First-principles data

With rev-vdW-DF2, we obtain for Cu2InNiF8 in Cmmm an E_form of -1.9 eV per atom.
Calculations on Mg2Hg3SSe4 in R3m with r2SCAN yield an E_form of -0.7 eV per atom.
With optB88-vdW, we obtain for Nb3Ru4In in R-3m (remark: doubtful: it includes the strain energy of another functional's geometry) an E_form of -0.2 eV per atom.
With r²SCAN+rVV10, we obtain for LiYbRhSb in F-43m an E_form of -0.8 eV per atom.
With MACE-MPA-0 (machine-learned potential), we obtain for Ag2PbSiO4 in I-4 an E_form of -1.4 eV per atom.
With PBEsol, we obtain for BeAg2SiS4 in P1 an E_form of -0.5 eV per atom.
With HSE06, we obtain for HfTiSe2Te2 in C2/m (remark: doubtful: it includes the strain energy of another functional's geometry) an E_form of -1.1 eV per atom.
With RPA@r²SCAN, we obtain for Cd2SnMgO4 in Imm2 an E_form of -1.4 eV per atom.